{"formula": "BaCa2Br6", "sg": "P-31m", "case": "(11-20) surface, 11.0 Å film", "xc": "DFT-PBEsol", "E_vac − E_VBM [eV]": 7.0}
{"formula": "In2B2As3Sb", "sg": "Cm", "case": "(010) face, 5.6 Å film", "xc": "hybrid DFT (HSE06)", "E_vac − E_VBM [eV]": 5.0}
{"formula": "MgCu2SnSe4", "sg": "Pmn21", "case": "(110) face, 10.6 Å film", "xc": "DFT (r2SCAN)", "E_vac − E_VBM [eV]": 5.0}
{"formula": "NaO", "sg": "Immm", "case": "(010) face, 4.8 Å film", "xc": "hybrid DFT (HSE06)", "E_vac − E_VBM [eV]": 4.5}